DFT results

The etch step (*Si)2(*SiF)Si• + CCl4(g) → (*Si)2(*SiF)SiCl + CCl3(g) (the dangling bond taking Cl from CCl4) on Si(100)-(2×1), with one F on each dimer atom (1.18 nm² cell) was studied in r2SCAN+rVV10, where its equilibrium length of the newly formed Si-Cl bond in the optimized product structure equals 2.06 Å.